Calculated properties

Ni6H (space group P-31m) by r2SCAN meta-GGA => net magnetic moment 0.54 μB/atom